DFT results

Compound	Symmetry	Functional	net magnetic moment μ [μB/atom]
MnRhPtGa	F-43m	PBEsol	1.13